r²SCAN+rVV10 gives Ni3 O6 Re1 [R3] a calculated band gap of 0.00 eV.

r²SCAN+rVV10 predicts that Ge1 S2 Sn1 [Cm] has a calculated band gap of 1.25 eV.

r²SCAN+U gives Cr2 O3 [P21/c] a calculated band gap of 2.33 eV. Measurements on Cr2 O3 (R-3c) find a band gap of 3.3 eV (mostly optical).

DFT (r2SCAN) predicts that B2 Cd2 O5 [C2] has a calculated band gap of 2.89 eV.

hybrid DFT (HSE06) gives beta-TeI a calculated band gap of 1.16 eV. As measured, it has a band gap of 0.78 eV (β, single crystal, thermal gap from conductivity, electrical conductivity vs temperature).

hybrid DFT (HSE06) gives O13 Rb2 Ti6 [C2/m] a calculated band gap of 4.41 eV.

hybrid DFT (HSE06) predicts that As4 Pt3 Zr3 [I-43d] has a calculated band gap of 1.59 eV.

hybrid DFT (HSE06) predicts that Cs2 In1 O3 Rb1 [C2/m] has a calculated band gap of 3.56 eV.

r²SCAN+rVV10 predicts that F4 Hf1 O1 Rb2 [C2/m] has a calculated band gap of 5.72 eV.

DFT (PBE) gives Ge1 Na2 O6 Te1 [P-31c] a calculated band gap of 2.69 eV.

DFT (r2SCAN) gives SrCaCdPb [F-43m] a calculated band gap of 0.00 eV.

r²SCAN+U gives F5 Mn1 Na2 [C2/c] a calculated band gap of 2.35 eV.

hybrid DFT (HSE06) predicts that Ba2 I2 Se1 [R-3m] has a calculated band gap of 3.56 eV.

hybrid DFT (HSE06) gives CsCaBr2Cl [P4/mmm] a calculated band gap of 5.93 eV.

DFT (PBE) gives TiHgB [P-3m1] a calculated band gap of 0.00 eV.

DFT (r2SCAN) predicts that Li8 O6 Sn1 [R-3] has a calculated band gap of 4.88 eV.